Computed values

- InGaAlAs3 (Cm, monoclinic): DFT (LDA) effective mass of electrons 0.03 m_e
- Ga3AlSbAs3 (Cm, monoclinic): PET-OMAD-S (machine-learned potential) ΔH_f -0.27 eV atom⁻¹